When the reaction SiH2Cl2(g) → SiHCl2* + H* (dissociative adsorption) at two top atoms that surface each other across a trough (bare Si and bare Si) on otherwise hydrogen-covered silicon (110) surface (1.25 nm² cell) is calculated with transition-state theory on rev-vdW-DF2//r2SCAN+rVV10 (remark: r2SCAN+rVV10 missed its lab check on barriers; a barrierless path may exist), the log10 r (r in s⁻¹ per free site), from the gas phase at 1 Torr and 400 °C is 3.8, the log10 r (r in s⁻¹ per free site), from the gas phase at 1 Torr and 600 °C is 3.4, the log10 r (r in s⁻¹ per free site), from the gas phase at 1 Torr and 800 °C is 3.2 and the log10 r (r in s⁻¹ per free site), from the gas phase at 1 Torr and 1000 °C is 3.1. When the etch step (*O)3SiCl + HCl(g) → (*O)2SiCl2 + *OH (HCl breaking the Si-O back bond) on noncrystalline SiO2 surface with 4.1 OH per 100 Å² (at the Si that starts bonded to O at 1.61, O at 1.62, O at 1.64 and Cl at 2.04 Å, whose 1.64 Å bond breaks, 1.45 nm² cell) is calculated with transition-state theory on r2SCAN+rVV10 (remark: this method missed its lab check on barriers; one patch of a glass that a learned potential made; one site of one small amorphous model; the reference surface relaxed to a lower form; the surface is metastable, as it has a lower form), the log₁₀ of the barrier-crossing rate (s⁻¹ per free site) from the gas phase at 25 °C and 1 Torr is -13.6, the log₁₀ of the barrier-crossing rate (s⁻¹ per free site) from the gas phase at 250 °C and 1 Torr is -6.9, the log₁₀ of the barrier-crossing rate (s⁻¹ per free site) from the gas phase at 600 °C and 1 Torr is -3.2, the log10 of the forward rate constant (s⁻¹) at 25 °C, starting from the adsorbed reactant is -10.9, the log10 of the forward rate constant (s⁻¹) at 250 °C, starting from the adsorbed reactant is -1.2 and the log10 of the forward rate constant (s⁻¹) at 600 °C, starting from the adsorbed reactant is 3.9. When the reaction AsH3(g) → AsH2* + H* (dissociative adsorption; AsH2 goes to the Ge atom and H to the Si atom) at the two atoms of one dimer (bare Si and bare Ge) on clean Si0.5Ge0.5(001)-(2×1) at the in-plane lattice constant of Si (−2.0% strain) (2.36 nm² cell) is calculated with transition-state theory on HSE06-D3(BJ)//r2SCAN+rVV10 (remark: r2SCAN+rVV10 missed its lab check on barriers; a higher saddle may lie on the way; one random arrangement of the alloy), the log10 r (r in s⁻¹ per free site), from the gas phase at 1 Torr and 400 °C is 2.8, the log10 r (r in s⁻¹ per free site), from the gas phase at 1 Torr and 600 °C is 3.0, the log10 r (r in s⁻¹ per free site), from the gas phase at 1 Torr and 800 °C is 3.1 and the log10 r (r in s⁻¹ per free site), from the gas phase at 1 Torr and 1000 °C is 3.2.